{"compound": "CaLaIr4As4", "space_group": "P4/mmm", "system": "+3% biaxial strain in the (001) plane", "method": "vdW-DF-cx", "calculated band gap [eV]": 0.00}